Simulation summary

formula & case & theory & remark & In 3d5/2 BE (vs. E_vac of the adsorbate-free surface, one-point calibration to experiment) [eV] \\
\hline
hydroxylated bixbyite In2O3(111), with 3.4 bridging OH per nm² & surface In atom (bonded to 5 O, and to O of the adsorbate; 1.4 Å below the adsorbate-free surface's top heavy atom; one of 2 alike) beside the adsorbed product of the step OH* + EtOH → OEt* + H2O, coverage 0.56 per nm² & HSE06 ΔSCF on r2SCAN+rVV10 geometries & its calibration, in a metal, may not carry over; the product may have lower forms & 448.45 \\
α-cristobalite SiO2(101) slab with single (Q3) silanols at a coverage of 4.9 nm⁻² & In atom (bonded to 3 Br, and to O of the surface) of intact adsorbed InBr3, 0.61 nm⁻² coverage & PBEsol ΔSCF on r2SCAN+rVV10 geometries & its lab check passed, but had no case like this; its calibration, in a metal, may not carry over & 451.50 \\